clean TiN(100), Ti atom (in Cl3Ti; bonded to 3 Cl, and to N and Ti of the surface) of the adsorbed product of the step TiCl4 → TiCl3* + Cl*, coverage 0.86 per nm² by r2SCAN on r2SCAN+rVV10 geometries (remark: not fully relaxed in its magnetic state; the product may have lower forms; may include a change of magnetic state) → q_Bader(Ti) with the core hole (hole charge included) 1.30 e, local spin moment of Ti in the presence of the core hole 2.17 μ_B, change in adsorbate Bader electron population from the ground state to the core-hole state (overestimates electron transfer) 1.33
CW (space group P-6m2), Ti substituting for W (Ti(W)) by r2SCAN → q_Bader(Ti) 1.65 e, atomic magnetic moment of titanium 0 μ_B, defect relaxation volume 0.0 Å^3, shortest Ti-C interatomic distance 2.23 Å, shortest Ti-W interatomic distance 2.82 Å
bare W(110), Ti atom (in Cl2Ti; bonded to 2 Cl, and to 4 W of the surface) of the adsorbed product of the step TiCl3* → TiCl2* + Cl* (earlier: TiCl4 dissociates at its bond to Cl), coverage 0.88 per nm² by r2SCAN on r2SCAN+rVV10 geometries (remark: the product may have lower forms) → ground-state q_Bader(Ti) 1.26 e, q_Bader(Ti) with the core hole (hole charge included) 0.89 e, change in adsorbate Bader electron population from the ground state to the core-hole state (overestimates electron transfer) 1.31
bare Ti(0001), surface Ti atom (bonded to H and 9 Ti, and to 2 O and C of the adsorbate; 0.5 Å above the adsorbate-free surface's top heavy atom) beside reacted acetylacetone (enol) (split into C5H7O (on Ti), O (on Ti) and H (on Ti)), coverage 0.84 per nm² by r2SCAN on r2SCAN+rVV10 geometries (remark: other products may be lower) → ground-state q_Bader(Ti) 1.20 e, q_Bader(Ti) with the core hole (hole charge included) 0.71 e
clean (0001) face of Al2O3 in the alpha phase, Ti atom (bonded to 4 Br, and to 3 O of the surface) of intact adsorbed TiBr4, coverage 0.73 per nm² by r2SCAN on r2SCAN+rVV10 geometries (remark: partly dissociated, with a bond stretched by over 18%) → ground-state q_Bader(Ti) 2.06 e
TiO2(101) (anatase, clean surface), surface Ti atom (bonded to 5 O, and to F of the adsorbate; 0.9 Å below the adsorbate-free surface's top heavy atom; one of 2 alike) beside reacted hexafluorobutadiene (rearranged), coverage 0.86 per nm² by r2SCAN on r2SCAN+rVV10 geometries (remark: other products may be lower) → ground-state q_Bader(Ti) 2.27 e, q_Bader(Ti) with the core hole (hole charge included) 2.07 e
isolated Ti atom on defective free-standing ML 1H-MoTe2 (one V_Te, upper Te sublayer), where it lands from below by r2SCAN+rVV10 → net atomic charge of Ti from Bader analysis 1.01 e, Hirshfeld magnetic moment of Ti 2.17 μ_B, total spin moment of the cell 4 μ_B, nearest-neighbor Ti–Te distance 2.68 Å, nearest-neighbor Ti–Mo distance 3.33 Å
bare C54-TiSi2(001), surface Ti atom (bonded to 8 Si, and to Cl and Mo of the adsorbate; 0.1 Å above the adsorbate-free surface's top heavy atom) beside reacted MoOCl4 (split into Cl2Mo (on Si and Ti), O (on Si and Ti) and 2 × Cl (on Ti)), coverage 0.64 per nm² by r2SCAN on r2SCAN+rVV10 geometries (remark: the thin slab distorts; the surface is metastable, as it has a lower form; other products may be lower) → ground-state q_Bader(Ti) 1.35 e, q_Bader(Ti) with the core hole (hole charge included) 0.95 e
Ti atom dissolved interstitially in amorphous LaAlO3, charge +1, mean over cells' lowest sites by r2SCAN (remark: a learned potential made the glass; charge or spin leaves the guest in some cells) → net atomic charge of Ti from Bader analysis 1.27 e, total spin moment of the cell 2 μ_B